Formula, Space group, System, Method, Remark, Result
"hydroxylated rutile SnO2(110), with 4.7 terminal OH and 4.7 bridging OH per nm²", -, "inhibitor layer of (dimethylamino)trimethylsilane (bound by SiMe3(NMe2) + H* → SiC3H9* + C2H7N), 1.29 nm² cell, 0.8 molecules per nm²", r2SCAN+rVV10, this layer may not form, "A_vdW/A_surface, with A_vdW the area covered by the molecules' van der Waals spheres 0.25; largest gap diameter 8.0 Å; mean z_top of the molecules above the surface 3.5 Å"
"SiHCl3 adsorbed on dehydrated a-SiO2 with strained, exposed Si sites and a free OH density of 1.4 nm⁻²", -, "coverage 0.69 per nm², reacted: split into SiCl3 (on O) and H (on Si), 1 Si-H bond opened", RPBE-D3//r2SCAN+rVV10, "the same calculation in r2SCAN+rVV10 missed its lab check; one small patch, and a learned potential made the glass; the surface is metastable, as it has a lower form; other products may be lower", reactive adsorption energy from the gas (negative if exothermic) -1.49 eV
low-density a-InGaZnO4 model with ρ = 4.75 g·cm⁻³, -, "Zn atom (bonded to 4 O; 3.41 Å from the defect) at an O vacancy (charge 0; the missing O was bonded to 2 In and 1 Ga; nearest metals Ga at 1.9 Å, In at 1.9 Å, In at 2.4 Å, Zn at 3.3 Å and Zn at 3.4 Å)", r²SCAN, such values missed their lab check; a learned potential made the glass; the structure isn't a minimum in HSE06, nuclear quadrupole coupling constant C_Q of ⁶⁷Zn 20.1 MHz; η (EFG) 0.69
Al at the (11-21)[1-100] symmetric tilt grain boundary in hcp Ru, -, "substituting for Ru, 1.19 solute atoms per nm²", PBEsol + Landauer transport, the same calculation in r2SCAN missed its lab check on pure metals' clean boundaries; may not be converged, increase in resistance-area product over the clean boundary 0.093 fΩ m²; AR 0.490 fΩ m²; mean electron reflection probability 43.3 %; Landauer conductance per unit area 0.8841 ×10¹⁵ S/m²
"the gas-phase ion-pair formation e⁻ + Ir(MeCp)(C4H6) → Ir(MeCp)⁻ + 1,3-C4H6⁺ + e⁻", -, ligand: butadiene, PBE0-D3(BJ)//ωB97X-D3(BJ), not checked against measurements, thermodynamic threshold energy at 0 K 12.45 eV
gas-phase DEA reaction SiF(NH2)3 + e⁻ → Si(NH2)3 + F⁻, -, -, CCSD(T)//ωB97X-D3(BJ), not checked against measurements, thermodynamic threshold energy at 0 K 3.75 eV
amorphous In-Ga-Zn oxide (In:Ga:Zn = 10:1:1), -, "In atom (bonded to 5 O at 2.07 to 2.21 Å), defect-free, quenched sample 1", LAK on r2SCAN geometries, "such values missed their lab check, which had only other elements; a learned potential made the glass; the sign means little, as η is near 1", C_Q(¹¹⁵In) 195 MHz
"tricarbonyl(2,3-dimethylbutadiene)ruthenium adsorbed on Mo(110), with half a layer of O in threefold hollows (2×1)", -, "coverage 0.89 per nm², intact", r2SCAN+rVV10, "at best metastable, as a reacted form is lower in r2SCAN+rVV10", "Bader charge on the adsorbate (net, positive for electron loss) -1.27 e; change in work function on adsorption (ΔΦ) -0.95 eV"
a-InGaZnO (In:Ga:Zn = 4:2:3), -, "O atom (bonded to 2 In and 1 Zn at 1.90 to 2.10 Å), defect-free, quenched sample 6", r2SCAN with semicore states, such values missed their lab check; a learned potential made the glass, nuclear quadrupole coupling constant C_Q of ¹⁷O 6.04 MHz
gas-phase reaction BiCl2(NHtBu) → BiCl2 + NHtBu, -, -, a collision-limit estimate on ωB97M-V//PBE0-D3(BJ), not checked against measurements, "maximum possible log10 k∞ at 200 °C, k∞ in s⁻¹ -3.9; maximum possible log10 k∞ at 300 °C, k∞ in s⁻¹ 0.3; maximum possible log10 k∞ at 400 °C, k∞ in s⁻¹ 3.2"
Ta-site Ru in amorphous Ta4N5, -, mean over sites, RPBE on r2SCAN geometries, not checked against measurements; a learned potential made the glass; sites were chosen for an easy hop of the host's atom, "binding energy to a neighboring Ta vacancy (positive = attractive) -0.68 eV; barrier to jump into a neighbouring Ta vacancy 1.03 eV; vacancy-mechanism activation energy referenced to Ta self-diffusion, ΔEm − Eb with Eb positive for attraction 0.29 eV"
a free-standing (110) film of 6 cation layers cut from monoclinic (P21/c) ZrO2, -, bare, r2SCAN+rVV10, this method missed its lab check, percent change in the distance between cation planes 1 and 2 with respect to the bulk (counting inward from each surface and averaging the two) -17.6 %; percent change in the distance between cation planes 2 and 3 with respect to the bulk (counting inward from each surface and averaging the two) 8.7 %; percent change in the distance between cation planes 3 and 4 with respect to the bulk (counting inward from each surface and averaging the two) -8.9 %
Cl-terminated Si(001)-(2×1) under +1.5% biaxial strain, -, "reaction GeH4(g) + Cl* → H* + GeH3Cl(g) (exchange with a surface group; the two bonds swap partners) at a surface Si atom, 2.44 nm² cell", transition-state theory on r2SCAN+rVV10, not checked against measurements, "log₁₀ of the rate of crossing the barrier from the gas, per free site, in s⁻¹, at p = 1 Torr and T = 400 °C -8.4; log₁₀ of the rate of crossing the barrier from the gas, per free site, in s⁻¹, at p = 1 Torr and T = 600 °C -5.7; log₁₀ of the rate of crossing the barrier from the gas, per free site, in s⁻¹, at p = 1 Torr and T = 800 °C -3.9; log₁₀ of the rate of crossing the barrier from the gas, per free site, in s⁻¹, at p = 1 Torr and T = 1000 °C -2.7"
an isolated pair of neutral Ar and Os atoms, -, "lowest electronic state found, relative to the separate atoms", scalar-relativistic MP2, "not checked against measurements; lacks spin-orbit coupling, which matters here", E_int at R = 1 Å 139.2 eV; E_int at R = 1.1 Å 87.58 eV; E_int at R = 1.2 Å 56.30 eV; E_int at R = 1.3 Å 36.68 eV; E_int at R = 1.4 Å 24.11 eV; E_int at R = 1.5 Å 16.00 eV
alpha-SnO, P4/nmm, interstitial As, r2SCAN+rVV10 with HSE06 band edges, a lower state may be missing; this method missed its lab check, most positive stable charge 0.00 e; lowest stable charge state -1 e
amorphous Si3N4 with 4.3 NH2 and 4.3 NH per nm², -, "tetrakis(dimethylamido)hafnium adsorbed on a full inhibitor layer of 2,2,6,6-tetramethyl-3,5-heptanedione (enol) (bound by Hthd + NH2* → C11H19O2* + NH3; 1.7 per nm²), 1.16 nm² cell", transition-state theory on optB88-vdW//r2SCAN+rVV10, not checked against measurements; one patch of a glass that a learned potential made; the slab has a lower form; with estimated vibrations, base-10 logarithm of the rate constant for desorption of the intact molecule in s⁻¹ at 150 °C 9.4; base-10 logarithm of the rate constant for desorption of the intact molecule in s⁻¹ at 250 °C 11.2; base-10 logarithm of the rate constant for desorption of the intact molecule in s⁻¹ at 350 °C 12.5
"H-covered 4H-SiC(0001) with bilayer steps, apart from the reacting sites", -, "reaction Cl* + H* → HCl(g) (recombinative desorption) at an atom of a step's edge and a top atom bonded to it (C-Cl and Si-H), 2.62 nm² cell", RPBE//r2SCAN+rVV10, not checked against measurements; other bonds change too; the surface rearranged as it relaxed, ΔE to the non-interacting products (reaction energy) 1.15 eV
cobalt monosilicide (CoSi), P213, "freestanding 0.66 nm (100) film, 12 atomic layers, both faces Co/Si-terminated and cut 0.87 Å above the next Co/Si layer, with 5.2 F atoms/nm² adsorbed in an ordered layer on the top face, 300 K, current along the more conductive in-plane <100> axis, by projection on atomic spheres", r²SCAN, "magnetic here, unlike the bulk, perhaps spuriously; functionals differ widely on its moments", proportion of the total ballistic conductance G_bal in atomic plane 12 from the top (a plane of cobalt) 14.5 %
gaseous B2Br4, -, name: diboron tetrabromide, CCSD(T)//ωB97X-D3(BJ), -, vertical IE 10.12 eV; adiabatic ionisation energy 9.61 eV
loss of Cl⁺ from gas-phase ZnFCl⁺ leaving neutral ZnF, -, -, ωB97M-V//ωB97X-D3(BJ), not checked against measurements, energy of dissociation at 0 K 5.37 eV
wurtzite gallium(III) nitride, P63mc, "F interstitial (F_i), charge 0, spin 1/2, about Cs symmetry, nucleus: Ga with 1 F at 1.87 Å and 3 N at 1.90 to 1.92 Å, 3.03 Å from the atom with the most spin", HSE, this charge is never the stable one; the isotropic part lacks core polarization, smallest-magnitude principal value of the ⁶⁹Ga hyperfine tensor -4.95 MHz; middle principal value of A(⁶⁹Ga) by magnitude -5.51 MHz; largest-magnitude principal value of the ⁶⁹Ga hyperfine tensor -5.77 MHz
unsupported (-101) nanosheet comprising 8 cationic layers of m-HfO2 (P21/c), -, with 1 HCl taken up on each face per 35 Å² cell, r2SCAN+rVV10, not checked against measurements, "out-of-plane distance between metal-ion layers 1 and 2, numbered from each free surface and averaged over the two 1.863 Å; out-of-plane distance between metal-ion layers 2 and 3, numbered from each free surface and averaged over the two 2.037 Å; out-of-plane distance between metal-ion layers 3 and 4, numbered from each free surface and averaged over the two 1.975 Å; out-of-plane distance between metal-ion layers 4 and 5, numbered from each free surface and averaged over the two 1.968 Å"
reactant complex of the gas-phase abstraction Ru(CH2CHCHCH2)(PhEt) + Cl → Ru(cyclo[C(CH2CH2)CHCHCHCHCH])(CH2CHCHCH2) + HCl, -, doublet; PhEt: ethylbenzene, ωB97X-D3(BJ), -, relative entropy at 298 K and 1 bar (vs. separated reactants) -95.6 J/(mol K); Ru–Cl bond length (additional bond between the reactants) 2.32 Å; Ru-Cl Mayer bond order (extra bond between the reactants) 0.78; net Hirshfeld charge on the first reactant moiety 0.37 e; α minus β electron population on the first reactant's atoms 0.94
elementary step WF6* + SiI3* → WF5* + SiFI3* on Si-terminated tetragonal WSi2(112), -, -, rev-vdW-DF2, DFT didn't follow the whole path; further bonds break past the saddle, "transition-state W–F bond length for the bond being broken 2.06 Å; length of the forming F-Si bond in the transition state 2.35 Å; modulus of the imaginary harmonic frequency of the transition structure on a rigid slab 156 cm⁻¹; Q_ads^TS (Bader, net) -0.85 e; ZPE correction to the forward barrier 0.01 eV"
gas-phase reaction Ba(hfac)2 → Ba(hfac) + hfac, -, hfac: hexafluoroacetylacetonato, a collision-limit estimate on PBE0-D3(BJ), not checked against measurements, "maximum possible log10 k∞ at 200 °C, k∞ in s⁻¹ -30.6; maximum possible log10 k∞ at 300 °C, k∞ in s⁻¹ -21.6; maximum possible log10 k∞ at 400 °C, k∞ in s⁻¹ -15.3"
decomposition of surface-bound OCHC(O)O to surface-bound CHC(O)O and oxygen adatom on Cu(111), -, -, harmonic transition-state theory on rev-vdW-DF2, this method missed its lab check on barriers, "log₁₀ of the forward rate constant kf (s⁻¹) at 200 °C -6.9; log₁₀ of the forward rate constant kf (s⁻¹) at 300 °C -3.6; log₁₀ of the forward rate constant kf (s⁻¹) at 400 °C -1.3; 300 °C reverse rate constant per site at unit coverages, log10(k/s⁻¹) 5.5"
monoclinic (P21/c) ZrO2 with S on 3.12% of the anion sites, -, "stress-free, Zr32O62S2 cell", r2SCAN+rVV10, -, mean Bader charge on Zr atoms 2.67 e; mean Bader charge on O atoms -1.34 e; mean Bader charge on S atoms -1.13 e
gaseous GeCl3(OMe), -, name: trichloro(methoxy)germane, ωB97M-V//ωB97X-D3(BJ), -, chlorine 3p content of the orbital containing the added electron in the relaxed negative ion 47 %; germanium 4s content of the orbital containing the added electron in the relaxed negative ion 30 %; germanium 4p content of the orbital containing the added electron in the relaxed negative ion 14 %; root-mean-square orbital radius r_rms of the excess electron (relaxed anion) 2.2 Å
the transition state of the gas-phase reaction SiCl(CH3)3 + Si(OH)2(OSiH3)2 → Si(CH3)3(OSi(OH)(OSiH3)2) + HCl, -, singlet path; second reactant: a molecular model of a geminal silanol; surface modeled: silica, ωB97X-D3(BJ), -, forming H–Cl bond length 2.19 Å; Mayer bond order of the incipient H···Cl bond 0.09
t-phase HfO2 (space group P42/nmc) with 12.5 cation% Ce, -, "clamped to the polar phase's (001) plane at 0% biaxial strain, in its own lowest orientation, one quasi-random Hf28Ce4O64 cell", GGA-PBEsol, "the same calculation in r2SCAN+rVV10 missed its lab check; the tetragonal cell is distorted, and is tetragonal only on average", "one third of the trace of the static dielectric tensor at fixed strain 38.9; static εzz at fixed strain, z along the film normal and the fourfold axis normal to z 41.9; lowest principal clamped static permittivity ε^S 23.4; intermediate principal clamped static permittivity ε^S 37.9; maximum principal value of the clamped static dielectric tensor (constant strain) 55.3"
gas-phase DEA reaction WO2(OH) + e⁻ → WO(OH) + O⁻, -, -, B2GP-PLYP-D3(BJ)//ωB97X-D3(BJ), not checked against measurements, thermodynamic threshold energy at 0 K 6.02 eV
isolated neutral Cl–Bi diatomic system, -, "lowest electronic state found, relative to the separate atoms", scalar-relativistic r2SCAN, "not checked against measurements; lacks spin-orbit coupling, which matters here", E_int at R = 1 Å 177.3 eV; E_int at R = 1.1 Å 118.8 eV; E_int at R = 1.2 Å 80.22 eV; E_int at R = 1.3 Å 53.82 eV; E_int at R = 1.4 Å 35.49 eV; E_int at R = 1.5 Å 22.73 eV